Simulation summary

[r2SCAN with a full core hole] amorphous InGaZnO4 of low density (4.75 g/cm³), O atom (neighbours Ga at 1.82 Å (which has 4 O), Ga at 1.85 Å (4 O), In at 2.15 Å (5 O); 3.75 Å from the defect) at an O vacancy (charge +2; the missing O was bonded to 1 In, 1 Ga and 2 Zn; nearest metals Zn at 1.9 Å, Ga at 2.2 Å, In at 2.6 Å, Zn at 2.7 Å and Zn at 3.0 Å), 1 eV broadening, energy scale calibrated to ZnO's measured peak (remark: such values missed their lab check; a learned potential made the glass; includes a lasting rearrangement of the glass): peak energy of the O K-edge absorption (5th of 5 peaks) = 547.2 eV
[r2SCAN with a full core hole] amorphous Ga-Zn oxide (Ga:Zn = 5:1), O atom (neighbours Ga at 1.75 Å (which has 4 O), Ga at 1.78 Å (4 O)), defect-free, quenched sample 5, 1 eV broadening, energy scale calibrated to ZnO's measured peak (remark: such values missed their lab check; a learned potential made the glass): peak energy of the O K-edge absorption (5th of 5 peaks) = 547.4 eV
[r2SCAN with half a core hole] amorphous indium gallium oxide with an atomic In:Ga ratio of 3:1, O atom (neighbours In at 2.05 Å (which has 5 O), In at 2.11 Å (6 O), In at 2.12 Å (5 O)), defect-free quenched configuration #8, spectral broadening 1 eV, measured ZnO peak used as the energy calibration standard (remark: such values missed their lab check; a learned potential made the glass): peak energy of the O K-edge absorption (5th of 5 peaks) = 546.4 eV
[LAK with a full core hole on r2SCAN geometries] amorphous phase of In-Ga-Zn-O with 2:1:3 cation stoichiometry, O atom (neighbours Zn at 1.83 Å (which has 3 O), Zn at 1.96 Å (4 O), Zn at 2.02 Å (4 O), In at 2.40 Å (6 O); 2.82 Å from the defect) at an O vacancy (charge +2; the missing O was bonded to 1 Ga and 3 Zn; nearest metals Zn at 2.2 Å, Ga at 2.2 Å, Zn at 2.2 Å, Zn at 2.6 Å and Ga at 3.2 Å), 1 eV line broadening, absolute energy scale set by the measured peak of ZnO (remark: such values missed their lab check; a learned potential made the glass; includes a lasting rearrangement of the glass): peak energy of the O K-edge absorption (5th of 6 peaks) = 543.8 eV, peak energy of the O K-edge absorption (6th of 6 peaks) = 546.1 eV
[r2SCAN with a full core hole] amorphous gallium zinc oxide with an atomic Ga:Zn ratio of 1:1, O atom (neighbours Ga at 1.77 Å (which has 4 O), Zn at 1.93 Å (4 O), Zn at 2.06 Å (4 O)), defect-free quenched configuration #2, spectral broadening 1 eV, measured ZnO peak used as the energy calibration standard (remark: such values missed their lab check; a learned potential made the glass): peak energy of the O K-edge absorption (5th of 5 peaks) = 544.6 eV